{"formula": "monoclinic Ba2P6O17", "sg": "P21/c, No. 14", "xc": "DFT-r2SCAN", "formation energy [eV per atom]": -2.5}
{"formula": "cubic ScCu4In", "sg": "F-43m, No. 216", "xc": "DFT-r2SCAN", "formation energy [eV per atom]": -0.3}
{"formula": "CuVS3", "sg": "Pnma", "xc": "DFT-r2SCAN", "formation energy [eV per atom]": -0.7}
{"formula": "rhombohedral RbYIn2Cl6", "sg": "R3, No. 146", "xc": "r2SCAN+rVV10", "formation energy [eV per atom]": -1.9}